crystal & symmetry & system & method & remark & energy of formation [eV] & experiment \\
\hline
C & Fmmm, #69 & neutral vacancy (VC), 24-atom cell, from the pure elements & SCC-DFTB+LJ (tight binding) & doubtful: it includes the strain energy of another functional's geometry & 8.21 & C (graphite, P63/mmc): vacancy formation energy 7 eV (experimental estimate) \\
Ga$_2$Al$_2$SbPAs$_2$ & Fmm2, #42 & neutral gallium vacancy (VGa), 32-atom cell, from the pure elements & PBEsol & - & 3.12 & - \\
MoAs2 & I4/mmm & neutral As vacancy, 27-atom cell, As-rich & PET-OMat-S (machine-learned potential) & doubtful: it includes the strain energy of another functional's geometry & -1.98 & - \\
Ga2Al3As5 & Cm & neutral As-on-Ga antisite (site 2 of 2), 30-atom cell, from the pure elements & PBEsol & - & 2.00 & - \\